Calculations on a Te_Se center (site 1 of 2) in Pb8S5Se3 (space group P-1) (1 in 6) with r2SCAN0 yield a theoretical largest Eg near the Fermi energy of 1.579 eV and a theoretical gap between the highest occupied and lowest unoccupied levels of 1.579 eV.
Calculations on a Bi_S center in Na2HSI (space group P-1) (1 in 6) with DD-RSH-CAM (remark: doubtful: the run may have ended in a false, metastable or unconverged electronic or spin state) yield a theoretical largest Eg near the Fermi energy of 1.279 eV, a theoretical gap between the highest occupied and lowest unoccupied levels of 0.000 eV, a cell spin magnetic moment of 0.500 μ_B and a largest single-site spin moment (m_max) of 0.222 μ_B.
With DD-RSH-CAM, we obtain for Ag2CdZn3Ga2S8 (space group P1) a theoretical largest Eg near the Fermi energy of 3.249 eV and a theoretical gap between the highest occupied and lowest unoccupied levels of 3.249 eV.
Calculations on a Cl_O center (site 1 of 2) in Mg2FeTaO6 (magnesium iron tantalum oxide) (space group R3) (16.7% Cl) with PBEsol+U (remark: not the ground state; doubtful) yield a theoretical largest Eg near the Fermi energy of 2.954 eV.
With mBEEF, we obtain for a Ge_Si center (site 5 of 5) in Ti3Si5C8 (space group Cm) (1 in 10) a theoretical largest Eg near the Fermi energy of 1.523 eV and a theoretical gap between the highest occupied and lowest unoccupied levels of 1.523 eV.
With r2SCAN meta-GGA, we obtain for a Re_Ta center in Li7TaO6 (lithium tantalum oxide) (space group R3) (1 in 4) a theoretical largest Eg near the Fermi energy of 2.291 eV and a theoretical gap between the highest occupied and lowest unoccupied levels of 0.513 eV.
With r2SCAN0, we obtain for a Sb_Te center (site 2 of 4) in Cd5ZnSe2Te4 (space group P3m1) (1 in 16) (remark: doubtful: a missing or small moment may come from starting with too little spin, or none) a theoretical largest Eg near the Fermi energy of 0.940 eV, a cell spin magnetic moment of 0.000 μ_B and a largest single-site spin moment (m_max) of 0.000 μ_B.
With r2SCAN meta-GGA, we obtain for a W_Ni center in BaNiO3 (barium nickel oxide) (space group P6_3mc) (1 in 6) a theoretical largest Eg near the Fermi energy of 0.998 eV and a theoretical gap between the highest occupied and lowest unoccupied levels of 0.998 eV.